DFT results

## O3-potassium chromium disulfide
HSE06 hybrid DFT results
theoretical lowest direct bandgap: 2.88 eV

## K2HfCl6 (potassium hexachlorohafnate) (space group P321, no. 150)
r2SCAN meta-GGA results
theoretical lowest direct bandgap: 4.77 eV

## NaAsTeO6 (space group P312)
HSE06 hybrid DFT results
theoretical lowest direct bandgap: 5.09 eV

## double perovskite Ba2YSbO6 (space group Fm-3m, no. 225)
DFT (PBE) results
theoretical lowest direct bandgap: 3.64 eV

## Ra2YNbO6 (space group Fm-3m, no. 225)
r2SCAN meta-GGA results
theoretical lowest direct bandgap: 3.51 eV

## Li2TlGaO4 (space group I-42m, no. 121)
r2SCAN meta-GGA results
theoretical lowest direct bandgap: 1.59 eV

## MnGeF6 (space group R-3, no. 148)
HSE06 hybrid DFT results
theoretical lowest direct bandgap: 5.25 eV

## Rb3CoS3 (space group P63/m)
r2SCAN meta-GGA results
theoretical lowest direct bandgap: 1.68 eV